First-principles data

Compound	Symmetry	Theory	Result
Zn2PtMg	#139	r2SCAN meta-GGA	volume 15 Å³/atom
La3Y2Ga3O12	Ia-3d	HSE06 hybrid DFT	calculated least direct gap 4.79 eV; calculated band gap with spin-orbit coupling 4.78 eV
Ga5RhSc2	#139	r2SCAN meta-GGA	absorption of a small sphere in water (400 to 700 nm) 14 μm²/μm³; absorption of a small sphere in water (700 to 1350 nm) 4.5 μm²/μm³
ZnNi2Mg2	#71	r2SCAN meta-GGA	shear modulus 38.7 GPa; Young's modulus 102 GPa; Poisson ratio 0.32; density 5.17 g/cm³; hydrostatic bulk modulus 90.9 GPa; universal anisotropy index 0.43
Zn4Pt5Sc	#123	r2SCAN meta-GGA	calculated band gap 0.0 eV
Ca2PdAu3	Pmm2	r2SCAN meta-GGA	states at the Fermi level 0.32 per eV per atom
C11H12Br2N2Pd	#2	r²SCAN+rVV10	electron density of states mass 6.1 m_e; effective density of conduction states at 300 K 3.8e+20 per cm³; distance to the next conduction band 0.22 eV; hole mass 19 m_e; hole density of states mass 14 m_e; effective density of valence states at 300 K 1.3e+21 per cm³
Pt6Y2P	#166	r2SCAN meta-GGA	volume 17 Å³/atom
MnPbCs2Br6	#164	r²SCAN+U+rVV10	sizes of spin moments (with spin-orbit coupling, Mn) 4.57 μB
Ba2SrP2O8	#166	r2SCAN meta-GGA	field gradient Vzz (Ba) -5.94 ×10²¹ V/m²; field gradient's asymmetry (Ba) 0.00; quadrupole coupling size (Ba) 33.9 MHz; highest NQR line (Ba) 17.0 MHz; field gradient Vzz (Sr) -8.54 ×10²¹ V/m²; field gradient's asymmetry (Sr) 0.00
BaB2TeO6	#148	r2SCAN meta-GGA	electron effective mass 0.77 m_e
In3Au3Sr	#59	r2SCAN meta-GGA	mean Bader charge (Sr) 1.46 e; mean Bader charge (Au) -0.97 e; mean Bader charge (In) 0.48 e
Bi2ZnK4	#20	r²SCAN+rVV10	calculated least direct gap with spin-orbit coupling 0.53 eV
Pt14PdMo	#123	r2SCAN meta-GGA	mean Bader basin volume (Mo) 11.9 Å³; mean Bader basin volume (Pd) 13.3 Å³; mean Bader basin volume (Pt) 15.6 Å³
Bi2Y2Ba2S	#139	r²SCAN+rVV10	states at the Fermi level per eV per atom of its element (Ba 5d) 1.30; states at the Fermi level per eV per atom of its element (Y 4d) 1.19; states at the Fermi level per eV per atom of its element (Bi 6s) 0.014; states at the Fermi level per eV per atom of its element (Bi 6p) 0.086; states at the Fermi level per eV per atom of its element (S 3p) 0.074
Ba8In2Ga	C2/m	r2SCAN meta-GGA	formation energy -0.3 eV/atom